DFT results

compound & symmetry & system & method & remark & result \\
\hline
Y$_{3}$Se$_{2}$ & #166 & neutral vacancy on the yttrium sublattice (6-fold site), Y-rich limit, 35-atom supercell & r²SCAN & - & defect formation energy 1.62 eV \\
RuAsTe & #2 & silicon incorporated on the arsenic sublattice, 1 in every 12 substituted & r²SCAN & - & theoretical largest spacing between adjacent energy levels near the Fermi level 1.017 eV; theoretical E$_{LUMO}$ − E$_{HOMO}$ 0.000 eV \\
Ga3Al2PAs4 & P1 & neutral Al-on-As antisite (site 4 of 4), 30-atom cell & r²SCAN+rVV10 & doubtful & total spin moment per cell 0.134 Bohr magnetons; largest atomic spin magnetic moment 0.019 Bohr magnetons \\
Co$_{3}$Si & #194 & vanadium incorporated on the silicon sublattice, 1 in every 6 substituted & optB88-vdW & - & DOS near E$_{F}$ (about ±0.4 eV) 1.261 states/eV per atom \\
Ga$_{4}$N$_{3}$As & #31 & neutral vacancy on the gallium sublattice (site 1 of 4), 32-site supercell, all Δμ = 0 relative to the elemental phases & HSE & doubtful: it includes the strain energy of another functional's geometry & defect formation energy 5.29 eV \\
SnW$_{2}$TaS$_{8}$ & - & neutral vacancy on the sulfur sublattice (next to 1 Ta and 2 W) in a sheet, 36-atom supercell & GGA-PBEsol & - & separation of the outermost nuclei along the surface normal 3.267 Å; mean outward relaxation of the nearest neighbours around the defect -0.026 Å; displacement d$_{max}$ of the most displaced host atom 0.119 Å \\
RhAl3S6 & R-3 & (11-20) surface, 12.0 Å film & HISS & doubtful: it includes the strain energy of another functional's geometry & specific surface energy 0.72 J/m^2 \\
Bi$_{2}$Cd & #98 & indium incorporated on the cadmium sublattice, 1 in every 8 substituted & HSE & - & DOS near E$_{F}$ (about ±0.4 eV) 0.132 states/eV per atom \\
MgPt2Ga & I4/mmm & - & r²SCAN & - & a-axis lattice constant 4.061 Å; cell parameter along the c axis 7.243 Å \\
CoMg$_{4}$ & #15 & manganese incorporated on the cobalt sublattice, 1 in every 6 substituted & WC & - & DOS near E$_{F}$ (about ±0.4 eV) 0.581 states/eV per atom; spin polarization near the Fermi level -34.78 %; total spin moment per cell 7.772 Bohr magnetons; largest atomic spin magnetic moment 3.429 Bohr magnetons \\
Zn$_{2}$NiFe & #123 & (110) face, 3.7 Å thick layer & LDA & - & magnetic moment per atom 0.59 μB/atom \\
ZnPd$_{2}$CoSc$_{4}$ & #166 & (10$\bar{1}$0) face, 5.3 Å thick layer & GGA-PBEsol & - & work function 3.41 eV \\